Simulation summary

| compound | method | remark | harmonic free energy of adsorption at 10 Pa (200 °C) [eV] | harmonic free energy of adsorption at 10 Pa (300 °C) [eV] | harmonic free energy of adsorption at 10 Pa (400 °C) [eV] |
|---|---|---|---|---|---|
| adsorbed MoO₂I on Mo(110) | RPBE//rev-vdW-DF2 | the same calculation in rev-vdW-DF2 missed its lab check on binding energies; a bond is so stretched that an adsorbate may be little more than its pieces; some starts fell apart, so it may be short-lived | -2.86 | -2.55 | -2.25 |